MS-PBEl run on PdZrAs2 (P4/nmm) (remark: doubtful: it includes the strain energy of another functional's geometry) finished: ΔH_f = -0.82 eV/atom
MACE-MPA-0 (machine-learned potential) run on Ca2MgO3 (Immm) finished: ΔH_f = -2.92 eV/atom
MACE-MPA-0+D3(BJ) (machine-learned potential) run on ordered In0.25Al0.75P0.75Sb0.25 (Pm) finished: ΔH_f = -0.31 eV/atom
WC run on Li3TaNb2Co3Al3 (Imm2) (remark: doubtful: it includes the strain energy of another functional's geometry) finished: ΔH_f = -0.34 eV/atom
rev-vdW-DF2 run on NbWMoSe6 (Cm), nanosheet, 1L nanosheet (remark: doubtful: it includes the strain energy of another functional's geometry) finished: ΔH_f = -0.61 eV/atom
TM run on Ge2Bi2Se5 (Cm) (remark: doubtful: it includes the strain energy of another functional's geometry) finished: ΔH_f = -0.26 eV/atom
LDA run on Zr4AlN2 (Cmcm) (remark: doubtful: it includes the strain energy of another functional's geometry) finished: ΔH_f = -1.41 eV/atom
r2SCAN run on HfPdSi (Pnma) finished: ΔH_f = -0.99 eV/atom
LDA run on Zr4AgZn (P4/mmm) (remark: doubtful: it includes the strain energy of another functional's geometry) finished: ΔH_f = -0.13 eV/atom
OFR2 run on ordered Ga0.125Al0.875P0.875As0.125 (Cm) (remark: doubtful: it includes the strain energy of another functional's geometry) finished: ΔH_f = -0.62 eV/atom
r2SCAN run on Cu9Co2Sb (P-3m1) (remark: not the ground state) finished: ΔH_f = 0.14 eV/atom
HSE06 run on Ta2W3Mo2 (C2/m) finished: ΔH_f = -0.11 eV/atom